Simulation summary

SnZn₂S₃ [#156] was studied in DFT (PBE), where its electron effective mass equals 0.65 m0.
PbZnSeTe [#160] was studied in DFT (PBE), where its electron effective mass equals 0.45 m0.
Li₂Al₂SiGe₃O₁₂ [#1] was studied in revTPSS, where its electron effective mass equals 0.42 m0.
Within PBEsol+U, Y₂SrTiO₆ [#155] is found to have an electron effective mass of 0.94 m0.
ZrSiC₂ [#186] was studied in DFT (PBE), where its electron effective mass equals 0.22 m0.
Within LAK, Y2HfTiO7 [Cm] (remark: doubtful) is found to have an electron effective mass of 4.05 m0.
Within DFT (PBE), Sr₂TiSnO₆ [#99] ((001) in-plane biaxial strain of +2.25%) is found to have an electron effective mass of 0.53 m0.
La₂ScAlO₆ [#87] ((001) in-plane biaxial strain of +1.6%) was studied in DFT (PBE), where its electron effective mass equals 0.73 m0.
Within DFT (PBE), MgZn₂O₃ [#12] (under uniaxial strain of +1.6% in the [100] direction) is found to have an electron effective mass of 0.24 m0.
Ga₃AlO₆ [#8] ((001) in-plane biaxial strain of +0.8%) was studied in DFT (PBEsol), where its electron effective mass equals 0.27 m0.
ZrWO5 [I4mm] was studied in r2SCAN+rVV10, where its electron effective mass equals 0.47 m0.
Within rSCAN, Sc₄InN₅ [#166] is found to have an electron effective mass of 0.40 m0.
Within PBE+D3(BJ), Sn2S3Se [P3m1] (+2% biaxial strain in the (0001) plane, other dimensions held) is found to have an electron effective mass of 0.37 m0.
Within DFT (PBE), InGa₃N₄ [#38] ((010) in-plane biaxial strain of -1%) is found to have an electron effective mass of 0.09 m0.
InGa₂AlAs₄ [#115] (-3.6% [100] uniaxial strain, lateral dimensions fixed) was studied in PW91 (remark: doubtful: the gap is so narrow that the bands may be inverted), where its electron effective mass equals 0.03 m0.
Sr2HfSnO6 [I4/m] was studied in revTPSS, where its electron effective mass equals 0.37 m0.
KScZr₂O₆ [#38] was studied in DFT (PBEsol), where its electron effective mass equals 1.45 m0.
K5CuSb2 [R-3m] (-2.4% biaxial strain in the (0001) plane) was studied in DFT (PBEsol), where its electron effective mass equals 0.20 m0.
Within DFT-LDA, a two-dimensional crystal of CsF is found to have an electron effective mass of 0.79 m0.
Within DFT (PBE), Ba₃SrNb₂O₉ [#164] ((0001) in-plane biaxial strain of +3%) is found to have an electron effective mass of 0.83 m0.
Within DFT-LDA, HgZnPI [#25] is found to have an electron effective mass of 0.15 m0.
Within DFT (PBEsol), Sr₂HfZrO₆ [#123] is found to have an electron effective mass of 0.48 m0.
Hf3ZrO8 [Amm2] was studied in SCAN, where its electron effective mass equals 0.90 m0.
Within DFT (PBEsol), YScGa₄N₆ [#8] is found to have an electron effective mass of 0.47 m0.
BeBrCl [#55] (under uniaxial strain of -3% in the [001] direction) was studied in DFT-LDA, where its electron effective mass equals 0.52 m0.
cubic RbPbBr3 [Pm-3m] was studied in WC, where its electron effective mass equals 0.19 m0.
Within MS2, CuGaCl₄ [#65] (external pressure of 4 GPa) (remark: doubtful) is found to have an electron effective mass of 0.35 m0.
ScInAlN3 [P3m1] (+3.6% shear strain between [1-100] and [0001]) was studied in AM05, where its electron effective mass equals 0.45 m0.
Within GLLB-SC, cubic PbHfO₃ is found to have an electron effective mass of 0.34 m0.
Ga2AlAs3 [Imm2] was studied in GLLB-SC, where its electron effective mass equals 0.07 m0.
Within DFT (PBE), MgZn₅O₆ [#8] ((001) in-plane biaxial strain of +2.4%) is found to have an electron effective mass of 0.18 m0.
Ba₃ZrTi₂O₉ [#164] (+4.5% [0001]/[11̄00] shear strain) was studied in DFT (PBE), where its electron effective mass equals 0.62 m0.